First-principles data

compound, system, method, remark, result
methylated amorphous SiO₂ with 2.8 Si-CH₃/nm² and 1.4 OH/nm² (model of SiOCH), "reaction C2H3O2* + NH3 → AcOH + NH2* at a full inhibitor layer of acetic acid (bound by AcOH + OH* → C2H3O2* + H2O; 0.7 per nm²), in-plane cell area 1.45 nm², pressure of the gas 10 Pa", transition-state theory on r2SCAN+rVV10, this method missed its lab check on layers' densities and losses; one patch of a glass that a learned potential made; the slab may have a lower form, "Arrhenius activation energy of the reaction from the adsorbed state at 250 °C 0.54 eV; log10 of the first-order pre-exponential factor for reaction of the adsorbed species in s⁻¹ at 250 °C 12.5; log10 of the first-order rate constant for reaction of the adsorbed species, in s⁻¹, at 250 °C 7.3; log10 kr (reverse reaction, kr in s⁻¹) at 250 °C 8.8; log10 of the reactive sticking probability at 250 °C -7.4"
"NH₂/NH-terminated amorphous Si₃N₄ (4.3 NH₂/nm², 4.3 NH/nm²)", "reaction N-H* + MoO2(acac)2 → N-MoO2(acac)* + Hacac (MoO2(acac)2 = bis(acetylacetonato)dioxomolybdenum) at a full inhibitor layer of acetylacetone (enol) (bound by Hacac + NH2* → C5H7O2* + NH3; 3.4 per nm²), less one molecule per cell,, in-plane cell area 1.16 nm², pressure of the gas 10 Pa", transition-state theory on ωB97M-V//r2SCAN+rVV10, not checked against measurements; crowded by its periodic images; its edge-sharing tetrahedra may be unusually reactive; one patch of a glass that a learned potential made; the slab has a lower form; with estimated vibrations, "Arrhenius activation energy of the reaction from the adsorbed state at 250 °C 2.14 eV; log10 of the first-order rate constant for reaction of the adsorbed species, in s⁻¹, at 250 °C -9.0"
clean Ru(0001), "reaction HfCp(NMe2)3 → C11H22HfN3* + H* (by C-H scission; HfCp(NMe2)3 = (cyclopentadienyl)tris(dimethylamido)hafnium) at a full inhibitor layer of aniline (bound by aniline → C6H6N* + ½ H2; 1.9 per nm²), in-plane cell area 1.57 nm², pressure of the gas 10 Pa", transition-state theory on optB88-vdW//r2SCAN+rVV10, not checked against measurements; with estimated vibrations, "Arrhenius activation energy of the reaction from the adsorbed state at 250 °C 0.64 eV; log10 of the first-order rate constant for reaction of the adsorbed species, in s⁻¹, at 250 °C 2.2; log10 kr (reverse reaction, kr in s⁻¹) at 250 °C 5.4; log10 of the reactive sticking probability at 250 °C -6.1"